DFT results

We ran TASK on an O vacancy near the interface of amorphous Al₂O₃ on one-layer MoS₂ (within a-Al₂O₃, 3.8 Å beyond interface 2, first shell of 3 Al) (remark: one site in one model; shallow levels aren't counted; a nearby site is lower; a lower state of another sort isn't counted; a lower structure may be missing) and found that its stable charge across the gap of monolayer MoS2 is 2 e. We ran r2SCAN meta-GGA on a C_3≡B configuration, B substituting for the dangling-bond Si, near the Al₂O₃/4H-SiC(0001) interface (0.9 Å into the 4H-SiC from its (0001) silicon-face interface with Al₂O₃ (interface 1)) (remark: one site in one model; shallow levels aren't counted) and found that its stable charge across the gap of 4H-SiC is 0.00 e. When the splitting of adsorbed IrF into iridium and fluorine adatoms on the (111) face of iridium already covered with 3.9 nitrogen atoms per square nanometer (periodic surface cell of 1.03 square nanometres) is calculated with harmonic transition-state theory on optB88-vdW//rev-vdW-DF2 (remark: the same calculation in rev-vdW-DF2 missed its lab check on clean surfaces' barriers), the log10 of the forward rate constant in s⁻¹ (200 °C) is -2.5, the log10 of the forward rate constant in s⁻¹ (300 °C) is 0.1, the log10 of the forward rate constant in s⁻¹ (400 °C) is 2.0 and the log10 of the backward rate constant in s⁻¹ (300 °C, per site at unit coverages) is 9.6. We ran PBE0-D3(BJ) on r2SCAN+rVV10 geometries on the reaction Si-O + HBr → Si-Br + H-O of one molecule with one Si-O bond in amorphous phase of Hf₂Si₂O₅N₂ (arithmetic mean across 3 typical bonds) (remark: the same calculation in r2SCAN+rVV10 missed its lab check on reaction energies; a learned potential made the glass; the search is unsure in glasses with a metal; many such bonds gave no path; at some sites the attacked bond doesn't fully break) and found that its reaction energy (from the free gas and the empty glass, negative if favourable) is 0.78 eV. When a wurtzite Al₀.₆₇Sc₀.₃₃N(0001) film sandwiched between two Mo(110) electrodes under short-circuit boundary conditions (8 cation planes thick, ordered alloy with zigzag chains of the rarer cation, bcc Mo strained to fit the film, single domain, with Ti in place of the metal of the electrode's first plane at its top interface, polarized away from the top interface) is calculated with HSE06 band edges on the r2SCAN+rVV10 line-up (remark: this method missed its lab check), the electron barrier (interface that the polarization points away from) is 0.83 eV, the electron barrier (interface that the polarization points toward) is 1.81 eV, the hole barrier (interface that the polarization points away from) is 3.46 eV and the hole barrier (interface that the polarization points toward) is 2.47 eV. When V_O near the a-Al₂O₃/β-Ga₂O₃(2̄01) interface (6.0 Å into the β-Ga2O3 from interface 1, total charge +2, reaction: H in the O vacancy + H on a nearby anion → the vacancy + H2) is calculated with r2SCAN meta-GGA (remark: one path at one site in one model; not checked against measurements), the forward barrier is 1.14 eV, the reverse barrier is 0.56 eV and the reaction energy (final less initial state) is 0.58 eV. We ran optB88-vdW//rev-vdW-DF2 on Al(CH3CH(CH2)CH3)F2 adsorbed on Al/Ru-terminated RuAl(110) (remark: the same calculation in rev-vdW-DF2 missed its lab check on binding energies) and found that its harmonic free energy of adsorption at 10 Pa (200 °C) is -0.57 eV, its harmonic free energy of adsorption at 10 Pa (300 °C) is -0.30 eV and its harmonic free energy of adsorption at 10 Pa (400 °C) is -0.03 eV. We ran r2SCAN meta-GGA on a C(Ge)-C(Ge) pair in Ge (spin magnetic moments of 0 and 1 μB in charge states 0 and -1, respectively) (remark: the pair isn't bound at some charges; one vibration describes it poorly; from an extrapolated curve; such barriers missed their lab check, and real ones can be far lower) and found that its classical capture barrier from the configuration-coordinate curves (electron capture at charge 0) is 0.43 eV, its Marcus capture barrier (electron capture at charge 0) is 0.07 eV and its Marcus capture barrier (hole capture at charge -1) is 0.03 eV. When the reaction of SiCl₂(NH₂)₂ with NH₃ to form SiCl(NH₂)₃ and HCl in the gas phase is calculated with r2SCAN-D4//ωB97X-D3(BJ), the reaction enthalpy at 298 K is 35.2 kJ/mol. We ran HSE06 on r2SCAN geometries on orthorhombic Pmc2₁ MgZnO₂ with Mo at 1.3×10²¹ cm⁻³ on 6.25% of Zn sites (ordered alloy, periodic array of neutral dopants, at the undoped r2SCAN lattice, site symmetry 1, no spin-orbit coupling) (remark: not checked against measurements; another form is close in energy, and other methods may prefer it) and found that its band velocity relative to the undoped band's (corrected for the array's band folding, conduction band, at the level that one electron per dopant would reach) is 0.93, its spectral weight kept by the unfolded band (conduction band, at the level that one electron per dopant would reach) is 90 %, its share of the band on Mo (conduction band, at the level that one electron per dopant would reach) is 8.2 % and its share of the band on the replaced atom before doping (conduction band, at the level that one electron per dopant would reach) is 1.9 %. When the gas-phase insertion SiBr4 + GeH2 → GeH2BrSiBr3 is calculated with ωB97X-D3(BJ), the activation entropy at 298 K and 1 bar (from separated reactants, singlet path) is -151.4 J/(mol K) and the zero-point contribution to the activation enthalpy (from separated reactants, singlet path) is 8.0 kJ/mol. When the TiN/Al₀.₆₇Sc₀.₃₃N/TiN stack in short circuit ((0001)-oriented wurtzite film, Ti-terminated (111) electrodes) (8 cation planes thick, ordered alloy with zigzag chains of the rarer cation, rock-salt TiN strained to fit the film, abrupt single-domain model, with Hf in place of all the outermost cations at its top interface, polarized toward the top interface, planes counted from the interface that the polarization points away from) is calculated with r2SCAN+rVV10 (remark: not checked against measurements; the electrode is strained by up to 5.6%), the density of states at the Fermi level in cation plane 1 is 0.057 per eV per cation, the density of states at the Fermi level in cation plane 2 is 0.0075 per eV per cation, the density of states at the Fermi level in cation plane 3 is 0.00086 per eV per cation, the density of states at the Fermi level in cation plane 4 is 0.00024 per eV per cation, the density of states at the Fermi level in cation plane 5 is 0.00047 per eV per cation and the density of states at the Fermi level in cation plane 6 is 0.0052 per eV per cation. We ran r2SCAN meta-GGA on extra Ga atom at an interstitial site near the amorphous Al₂O₃/amorphous InGaZn₄O₇ interface (4.6 Å into the amorphous Al2O3 from interface 2, bonded to 4 O at charge +3, bonded to 1 O at charge +1, Fermi level at the VBM of amorphous InGaZn4O7, against α-Ga) (remark: one site in one model; includes a wider rearrangement of the stack; the defect moves or rebonds away from this site; not converged with the cell's size; its depth differs with its charge; not checked against measurements) and found that its formation energy (charge +3) is -6.02 eV. We ran r2SCAN meta-GGA on a Ga atom (neighbours O at 1.83, 1.84 and 1.87 Å; H at 1.62 Å; nearest metal Zn at 2.78 Å; 1.62 Å from the defect) at an O vacancy with one H 2.1 Å away (charge +1; as H on metal; the missing O was bonded to 3 Ga; the metals nearest to the vacant site are Ga at 1.9 Å, Ga at 2.2 Å, Ga at 2.4 Å, Zn at 2.6 Å and Zn at 2.7 Å) in amorphous Ga-Zn oxide (Ga:Zn = 1:2) (remark: not checked against measurements; a learned potential made the glass; without the cell's charged background, about 0.2 eV higher per unit of positive charge; with the core hole its sign may differ) and found that its initial-state Ga 1s binding-energy shift (relative to its element's mean in the defect-free film) is 0.30 eV and its initial-state Ga 1s binding-energy shift (relative to the same atom without the defect) is -0.05 eV. We ran HSE06 on r2SCAN geometries on an O atom (bonded to 3 Ga; 3.00 Å from the defect) at an O vacancy (charge +2; the missing O was bonded to 3 Ga; nearest metals Ga at 1.7 Å, Ga at 2.1 Å, Ga at 2.2 Å, Ga at 2.5 Å and Ga at 3.3 Å) in amorphous indium-gallium oxide (1:5 In:Ga) (remark: such values missed their lab check; a learned potential made the glass) and found that its quadrupole coupling C_Q of ¹⁷O is 6.12 MHz. When a single H substituting for one O in amorphous Sn–Zn oxide of composition Sn:Zn = 1:1 (q = +1, H bound to 3 Sn at 2.02/2.14/2.25 Å, closest H···O contact 2.60 Å) is calculated with r2SCAN meta-GGA (remark: a learned potential made the glass; this method's wavenumbers just missed their lab check), the highest harmonic wavenumber of H is 1123 cm-1 and the Bader charge of H is -0.51 e. We ran RPBE at r2SCAN's lattice on a Nᵢ-Sn(Ga) pair in Ga1 N1 (charge 0, C1 but nearly Cs symmetry, local vibrational mode: the highest of 4) and found that its harmonic wavenumber is 956 cm-1. We ran HSE06 ΔSCF on r2SCAN geometries on an O atom (of a hydroxyl; neighbours Ga at 1.88 Å (which has 4 O), Ga at 1.94 Å (5 O); H at 0.976 Å; 0.98 Å from the defect) at interstitial H (charge +1; as a hydroxyl; nearest metals Ga at 2.4 Å, Ga at 2.5 Å, Ga at 3.0 Å, Ga at 3.1 Å and Ga at 3.2 Å) in Ga₂O₃ (amorphous) (remark: a learned potential made the glass; without the cell's charged background, about 0.2 eV higher per unit of positive charge) and found that its core-level O 1s binding-energy shift (relative to its element's mean in the defect-free film) is 2.02 eV. When one Ca atom on free-standing monolayer h-BN with a six-atom hole (one ring) is calculated with r2SCAN+rVV10 (remark: not checked against measurements; the atom falls into the opening, which then holds it; leaving the opening costs more), the barrier to pass through the sheet from where it lands is 0.00 eV. We ran PBEsol on rescaled r2SCAN geometries on a freestanding 1.19 nm (111) film of Ag [Fm3̄m, No. 225] (slab of 5 atomic layers, ordered Cl adlayer (6.9 atoms/nm²) on the top surface, 300 K, transport along [101̄]) (remark: not checked against measurements; the adsorbed atoms are so close that they probably repel and overlap) and found that its ballistic conductance per width (Fermi level shifted by -0.2 eV) is 10.5 G₀/nm, its ballistic conductance per width (Fermi level shifted by -0.1 eV) is 10.2 G₀/nm, its ballistic conductance per width (Fermi level shifted by +0.1 eV) is 9.41 G₀/nm and its ballistic conductance per width (Fermi level shifted by +0.2 eV) is 9.30 G₀/nm. We ran DD-RSH-CAM on the Pᵢ defect in Ge4 S1 Se3 [P1̄, No. 2] (ordered alloy) (remark: a lower state may be missing; a charge may not be stable; a further charge may be stable; this method missed its lab check) and found that its highest stable charge is 3 e. When the Re(Si) defect in Pd2 Si1 [P6̄2m, No. 189] (lowest-energy inequivalent site) is calculated with optB86b-vdW on r2SCAN geometries (remark: not checked against measurements), the solution energy (against bulk Re and bulk Si) is 4.32 eV. When a C atom (in C5H9O2; bonded to 3 H and C; one of 2 alike) of reacted acetylacetone (enol) (turned into C5H9O2 (with H from the slab, on Si)) on Si(110) slab with every first-layer Si singly terminated by H (surface concentration Γ = 0.80 nm⁻²) is calculated with PBEsol ΔSCF on r2SCAN+rVV10 geometries (remark: not checked against measurements; other products may be lower), the core-level C 1s binding-energy shift (relative to C bonded to 3 H and C in gaseous Hacac, a mean over 2 such atoms) is -1.55 eV. When a surface Si atom (bonded to 4 Ni and Si, and to Ti of the adsorbate; 0.2 Å above the adsorbate-free surface's top heavy atom) beside intact adsorbed Ti(OiPr)4 on bare NiSi (010) substrate (Pnma axes, b < a, c) (surface concentration Γ = 0.44 nm⁻²) is calculated with PBEsol ΔSCF on r2SCAN+rVV10 geometries (remark: its lab check passed, but had no case like this; the thin slab distorts; the surface is metastable, as it has a lower form; partly dissociated, with a bond stretched by over 18%), the core-level Si 2p3/2 binding energy (from the Fermi level, calibrated to one measured line) is 98.99 eV and the core-level Si 2p3/2 binding-energy shift (relative to the substrate's own line) is -0.78 eV.